Simulation summary

trigonal NbSi$_2$C$_3$ (space group P3m1, No. 156) by optB88-vdW → calculated band gap 0.00 eV
NbSi (space group P213) by OFR2 → N(E) within ~0.2 eV of E$_F$ 0.497 states/eV per atom
orthorhombic Lu$_2$S$_2$Se (space group Immm, No. 71) by r2SCAN meta-GGA → V/N 25.6 Å^3/atom
rhombohedral gallium aluminum arsenide (Ga$_3$Al$_4$As$_7$) (space group R3m, No. 160) by DFT (PBEsol) → V/N 22.8 Å^3/atom
monoclinic ordered CaSe$_{0.2}$S$_{0.6}$Te$_{0.2}$ (space group Cm, No. 8) by PET-MAD-S 1.6 (machine-learned potential) → ΔH$_f$ -2.30 eV atom⁻¹
Mo3WO12 (space group Cm), at 4 GPa by r2SCAN meta-GGA (remark: without LO-TO splitting) → highest-frequency Γ mode without LO–TO splitting 1052 1/cm
MoSe3 (space group Imma) by r2SCAN+SOC → calculated band gap 0.00 eV
defect stannite ZnGa$_2$Se$_4$ by DFT (PBEsol) → V/N 23.3 Å^3/atom